Simulation summary

InGaAlN3 (space group No. 8) by PBEsol (remark: doubtful) => static dielectric constant κ 11
Ra2AsI (space group No. 166), -3% uniaxial strain along [11-20] by r2SCAN => static dielectric constant κ 12